Calculated properties

rev-vdW-DF2 predicts that α-Sm (remark: 4f moments left out) has a site-resolved spin magnetic moment of Sm of 0.00 μ_B. Experiment gives it an ordered moment of 0.1 μB (rhombohedral, for Sm).